Task: estimate the ωB97M-V//ωB97X-D3(BJ) result for the gas-phase ligand exchange MoH2Cp2 + Al(CH3)3 → MoH(CH3)Cp2 + AlH(CH3)2.
Answer: Eckart tunneling factor at the highest transition state (100 °C) 1.2, Eckart tunneling factor at the highest transition state (200 °C) 1.1, Eckart tunneling factor at the highest transition state (300 °C) 1.1 and Eckart tunneling factor at the highest transition state (400 °C) 1.1

Task: estimate the ωB97M-V//ωB97X-D3(BJ) result for the gas-phase protolysis SiH2I2 + N2H4 → SiH2INHNH2 + HI.
Answer: Eckart tunneling factor at the highest transition state (100 °C) 1, Eckart tunneling factor at the highest transition state (200 °C) 1, Eckart tunneling factor at the highest transition state (300 °C) 1 and Eckart tunneling factor at the highest transition state (400 °C) 1